the gas-phase dissociation Sc(OH) → Sc + OH | ωB97M-V//ωB97X-D3(BJ) (remark: not checked against measurements; spin-contaminated) | bond dissociation energy at 0 K: 4.83 eV
reaction ZrS2(g) → ZrS(g) + S(g) | r²SCAN-D4//ωB97X-D3(BJ) (remark: not checked against measurements; a ground state's spin is unsure) | bond dissociation energy at 0 K: 5.20 eV
gas-phase dissociation CrCp → Cr + Cp | r²SCAN-D4//ωB97X-D3(BJ) (remark: not checked against measurements) | bond dissociation energy at 0 K: 2.22 eV
gas-phase dissociation WCp(CO)(NO) → WCp(CO) + NO | PBE0-D3(BJ)//ωB97X-D3(BJ) (remark: not checked against measurements; a ground state's spin is unsure) | bond dissociation energy at 0 K: 3.94 eV
reaction BClI2(g) → BI2(g) + Cl(g) | ωB97M-V//ωB97X-D3(BJ) (remark: not checked against measurements) | bond dissociation energy at 0 K: 5.05 eV
reaction CFClBr(g) → CFBr(g) + Cl(g) | CCSD(T)//ωB97X-D3(BJ) (remark: not checked against measurements) | bond dissociation energy at 0 K: 2.49 eV
gas-phase dissociation ZnMeF → ZnMe + F | ωB97M-V//ωB97X-D3(BJ) (remark: not checked against measurements) | bond dissociation energy at 0 K: 5.53 eV
the gas-phase dissociation SnCl2(NHMe2) → SnCl(NHMe2) + Cl | PBE0-D3(BJ)//ωB97X-D3(BJ) (remark: not checked against measurements) | bond dissociation energy at 0 K: 4.14 eV
gas-phase dissociation MoMe3 → MoMe2 + CH3 | PBE0-D3(BJ)//ωB97X-D3(BJ) (remark: not checked against measurements) | bond dissociation energy at 0 K: 2.45 eV
the gas-phase dissociation ScCl3(NCMe) → ScCl3 + MeCN, NCMe: acetonitrile | r²SCAN-D4//ωB97X-D3(BJ) (remark: not checked against measurements) | bond dissociation energy at 0 K: 1.39 eV
gas-phase dissociation LaCl2(OMe) → LaCl(OMe) + Cl | B2GP-PLYP-D3(BJ)//ωB97X-D3(BJ) (remark: not checked against measurements) | bond dissociation energy at 0 K: 5.26 eV
the gas-phase dissociation AlMe(SiH3) → AlMe + SiH3 | ωB97M-V//ωB97X-D3(BJ) (remark: not checked against measurements) | bond dissociation energy at 0 K: 1.32 eV
gas-phase dissociation ZnEt(OSiH3) → Zn(OSiH3) + C2H5 | r²SCAN-D4//ωB97X-D3(BJ) (remark: not checked against measurements) | bond dissociation energy at 0 K: 2.80 eV
gas-phase dissociation SiCl2(thf) → SiCl(thf) + Cl, thf: tetrahydrofuran | PBE0-D3(BJ)//ωB97X-D3(BJ) (remark: not checked against measurements) | bond dissociation energy at 0 K: 4.37 eV
gas-phase dissociation WO2Et2 → WO2Et + C2H5 | PBE0-D3(BJ)//ωB97X-D3(BJ) (remark: not checked against measurements) | bond dissociation energy at 0 K: 3.14 eV
gas-phase dissociation Rh(allyl)(CO) → Rh(CO) + allyl | r²SCAN-D4//ωB97X-D3(BJ) (remark: not checked against measurements) | bond dissociation energy at 0 K: 2.91 eV
reaction ScCl3(AsH3)(g) → ScCl3(g) + AsH3(g) | ωB97M-V//ωB97X-D3(BJ) (remark: not checked against measurements) | bond dissociation energy at 0 K: 0.77 eV
reaction MnH(CO)2(g) → MnH(CO)(g) + CO(g) | PBE0-D3(BJ)//ωB97X-D3(BJ) (remark: not checked against measurements; a ground state's spin is unsure) | bond dissociation energy at 0 K: 0.75 eV
gas-phase dissociation RhCp(chd) → RhCp + chd, chd: 1,3-cyclohexadiene | PBE0-D3(BJ)//ωB97X-D3(BJ) (remark: not checked against measurements) | bond dissociation energy at 0 K: 3.34 eV
gas-phase dissociation BEt3 → BEt2 + C2H5 | B2GP-PLYP-D3(BJ)//ωB97X-D3(BJ) (remark: not checked against measurements) | bond dissociation energy at 0 K: 4.15 eV
gas-phase dissociation Si(NMe2)(OMe) → Si(OMe) + NMe2 | ωB97M-V//ωB97X-D3(BJ) (remark: not checked against measurements) | bond dissociation energy at 0 K: 4.00 eV
reaction Rh(OH)3(g) → Rh(OH)2(g) + OH(g) | B2GP-PLYP-D3(BJ)//ωB97X-D3(BJ) (remark: not checked against measurements) | bond dissociation energy at 0 K: 2.87 eV
reaction RhH(PF3)3(g) → Rh(PF3)3(g) + H(g) | B2GP-PLYP-D3(BJ)//ωB97X-D3(BJ) (remark: not checked against measurements) | bond dissociation energy at 0 K: 3.15 eV
gas-phase dissociation MoO2(OMe)2 → MoO2(OMe) + OCH3 | r²SCAN-D4//ωB97X-D3(BJ) (remark: not checked against measurements) | bond dissociation energy at 0 K: 4.12 eV